Calculated properties

Q: What does r²SCAN give for RuTlTeO6 (space group P312, trigonal)?
A: The magnetic moment is 0.1 μB/atom.

Q: What does optPBE-vdW give for Co12NiPd3 (space group P-6m2, hexagonal)?
A: The magnetic moment is 1.3 μB/atom.

Q: What does PBEsol give for Fe4RuCoAl6 (space group Cmmm)?
A: The magnetic moment is 0.3 μB/atom.

Q: What does HSE06 give for FeMoCo16 (space group C2/m, monoclinic)?
A: The magnetic moment is 1.8 μB/atom.

Q: What does PBEsol give for a (100)-oriented film of Mg2Ru2Sn (about 10 Å thick (on the ordered crystal's own axes), with Cd for the outermost Mg)?
A: The magnetic moment is 0.1 μB/atom.

Task: estimate the HSE06 result for UV2O6 (space group C2/m, monoclinic).
Answer: magnetic moment 0.4 μB/atom

Q: What does r²SCAN+D3(BJ) give for a two-dimensional (2D) nanosheet of Hf2VS6 (space group R-3, rhombohedral) (1 layer)?
A: The magnetic moment is 0.1 μB/atom.

Q: What does r²SCAN give for a (111) film of CmPd3 (about 7 Å thick, with Hf for the outermost Cm)?
A: The magnetic moment is 0.6 μB/atom.

Q: What does r²SCAN+D3(BJ)-ATM give for an Al2VO5(001) slab (space group Cmcm, orthorhombic) (14.3 Å film)?
A: The magnetic moment is 0.1 μB/atom.

Task: estimate the r²SCAN+SOC result for the (001) surface of GdTiO3 (space group Pnma) (8.0 Å film) (remark: doubtful: the cells may be in different spin or electronic states, so their differences needn't come from the stated change).
Answer: magnetic moment 1.5 μB/atom

Task: estimate the BEEF-vdW result for a (10-11)-oriented film of V7Co6 (about 8 Å thick, with Rh for the outermost Co) (remark: doubtful: the cells may differ in a second way, such as a distortion that only some of them made, so their differences needn't come from the stated change).
Answer: magnetic moment 0.2 μB/atom

Q: What does PBEsol+SOC give for plutonium diantimonide (PuSb2) (space group Cmce, orthorhombic)?
A: The magnetic moment is 1.5 μB/atom.

Q: What does PBEsol give for the (100) surface of Fe7Ir (space group I4/mmm) (8.0 Å film)?
A: The magnetic moment is 2.3 μB/atom.

Task: estimate the PBEsol result for Pt3Ni2Au (space group P4/mmm, tetragonal).
Answer: magnetic moment 0.4 μB/atom

Q: What does PBEsol give for double perovskite Ca2FeOsO6 (remark: doubtful)?
A: The magnetic moment is 0.2 μB/atom.

Task: estimate the PBEsol result for the (101) surface of Fe2Ir3Zn (space group P4/mmm) (7.8 Å film).
Answer: magnetic moment 0.8 μB/atom